r2SCAN predicts that dihafnium silicide (Hf2Si) [P63/mmc, hexagonal] (remark: doubtful) has a Drude plasma energy ħω_p along the c axis of 2.795 eV. PBEsol gives SrAuSi3 [I4mm] (remark: doubtful) a Drude plasma energy ħω_p along the c axis of 2.609 eV. PBEsol gives RhCu [R-3m, rhombohedral] (lattice parameters set to PtCu values) (remark: doubtful) a Drude plasma energy ħω_p along the c axis of 5.730 eV. r2SCAN gives BaPd2Si [R-3m, rhombohedral] (remark: doubtful) a Drude plasma energy ħω_p along the c axis of 1.909 eV. PBEsol predicts that Sc2CS [R-3m] (on the lattice of Sc2NS) (remark: doubtful) has a Drude plasma energy ħω_p along the c axis of 2.010 eV and a ρ_0λ along c of 69.83 10⁻¹⁶ Ω m². PBEsol gives Au2AgIn [P4/mmm] a Drude plasma energy ħω_p along the c axis of 7.998 eV, an orientation-averaged ρλ product of 9.669 10⁻¹⁶ Ω m², a resistivity–mean free path product in the basal plane of 9.658 10⁻¹⁶ Ω m², a ρ_0λ along c of 9.689 10⁻¹⁶ Ω m², a ν_VRH of 0.426 and a longitudinal sound velocity v_l (polycrystalline) of 3.258 km s⁻¹. r2SCAN gives In3NPSb [P3m1, trigonal] (remark: doubtful) a Drude plasma energy ħω_p along the c axis of 1.131 eV. PBEsol predicts that MgSc2Ga [P4/mmm, tetragonal] (remark: doubtful: two programs disagree under PBEsol) has a Drude plasma energy ħω_p along the c axis of 3.764 eV. r2SCAN predicts that WPtAu [I4mm, tetragonal] (remark: doubtful) has a Drude plasma energy ħω_p along the c axis of 4.982 eV. PBEsol predicts that BaRh2Ga [R-3m, rhombohedral] (remark: doubtful) has a Drude plasma energy ħω_p along the c axis of 1.812 eV. PBEsol gives Sc2GeTe [R-3m, rhombohedral] a Drude plasma energy ħω_p along the c axis of 2.618 eV, an orientation-averaged ρλ product of 38.57 10⁻¹⁶ Ω m², a resistivity–mean free path product in the basal plane of 36.41 10⁻¹⁶ Ω m², a ρ_0λ along c of 43.76 10⁻¹⁶ Ω m², an energy difference ΔE with respect to the P63/mmc phase of 21.56 meV per atom and a ν_VRH of 0.262. r2SCAN predicts that BaMgAu2Si2 [P-3m1, trigonal] (remark: doubtful) has a Drude plasma energy ħω_p along the c axis of 3.784 eV and a ρ_0λ along c of 19.46 10⁻¹⁶ Ω m². r2SCAN gives BaAu2Sn [R-3m, rhombohedral] (remark: doubtful) a Drude plasma energy ħω_p along the c axis of 1.596 eV. r2SCAN predicts that MoZnAl2 [I4/mmm, tetragonal] (remark: doubtful) has a Drude plasma energy ħω_p along the c axis of 1.989 eV. PBEsol predicts that La2SnN [R-3m, rhombohedral] (lattice parameters set to Y2SnN values) (remark: doubtful) has a Drude plasma energy ħω_p along the c axis of 3.286 eV and a ρ_0λ along c of 18.00 10⁻¹⁶ Ω m². BEEF-vdW predicts that Ti2PtN [R-3m, rhombohedral] (remark: doubtful) has a Drude plasma energy ħω_p along the c axis of 2.112 eV. PBEsol gives BaSrZn2Sn2 [P-3m1, trigonal] (remark: doubtful) a Drude plasma energy ħω_p along the c axis of 0.824 eV and a ρ_0λ along c of 209.7 10⁻¹⁶ Ω m². PBEsol gives NiIr2 [P-3m1, trigonal] (lattice parameters set to RuIr2 values) a Drude plasma energy ħω_p along the c axis of 6.833 eV, an orientation-averaged ρλ product of 4.875 10⁻¹⁶ Ω m², a resistivity–mean free path product in the basal plane of 4.760 10⁻¹⁶ Ω m² and a ρ_0λ along c of 5.123 10⁻¹⁶ Ω m². r2SCAN predicts that BaCu2Sn [R-3m, rhombohedral] (remark: doubtful) has a Drude plasma energy ħω_p along the c axis of 2.456 eV. PBEsol predicts that LaZrCu2Ga2 [P-6m2, hexagonal] (remark: doubtful: two programs disagree under PBEsol) has a Drude plasma energy ħω_p along the c axis of 2.328 eV. PBEsol gives BaSrPd2Ga2 [P-3m1, trigonal] (remark: doubtful) a Drude plasma energy ħω_p along the c axis of 2.971 eV. r2SCAN gives TiTaN [P4/nmm, tetragonal] (remark: doubtful) a Drude plasma energy ħω_p along the c axis of 2.682 eV. PBEsol gives SrAg2Al [R-3m] (remark: doubtful) a Drude plasma energy ħω_p along the c axis of 3.635 eV and a ρ_0λ along c of 24.80 10⁻¹⁶ Ω m². PBEsol predicts that Y5Ga [P4/mmm] (remark: doubtful) has a Drude plasma energy ħω_p along the c axis of 2.773 eV.